Calculated properties

alpha-tungsten carbide by r2SCAN + Boltzmann transport with electron-phonon scattering (remark: this method missed its lab check on Hall coefficients for a constant mean free path) → ordinary Hall effect (OHE) coefficient in a weak a-axis magnetic field at 295 K (negative for electrons) 13.5 ×10⁻¹⁰ m³/C, initial slope dρ_H/dB of the ordinary Hall resistivity at 295 K for B ∥ c (negative if electron-like) 21.1 ×10⁻¹⁰ m³/C, ordinary Hall effect (OHE) coefficient averaged over orientations at 295 K (weak field, negative for electrons) 16.0 ×10⁻¹⁰ m³/C, μ<sub>Hall</sub> (295 K, e-ph scattering only, from direction-averaged quantities) 130 cm2/V·s
wurtzite aluminum nitride, N vacancy (VN), net spin 0 μB at charge -1 and 1 μB at charge -2 by DD-r2SCAN (remark: the spin is unsure; a lower electronic state was found; such values missed their lab check) → vertical absorption energy for exciting an electron from the defect at charge -2 to the conduction band 1.96 eV, vertical PL energy, valence band hole captured by the defect at q = -2 4.69 eV